Formula  Case  Functional  Remark  ΔE_seg for the most stable segregation site, bulk Mo substitutional reference (negative = attractive) [eV]
Ni impurity at the Σ9 (114)[1-10] symmetric tilt grain boundary in body-centered cubic Mo  0.84 nm² per solute atom  DFT (r2SCAN)  this method missed its lab check  -1.51